crystal, space group, theory, remark, heat of formation [eV per atom]
Hf₃Zr₂TiAg₆, "Cmm2, no. 35", PET-MAD-S 1.6 (machine-learned potential), -, -0.09
BaRuO4, I41/a, r2SCAN meta-GGA, not the ground state, -1.85
Ti2NbSn, Cmcm, vdW-DF3-opt2, doubtful: it includes the strain energy of another functional's geometry, -0.34
Hf4ZrFe5, P4/mmm, MS-PBEl, doubtful: it includes the strain energy of another functional's geometry, -0.34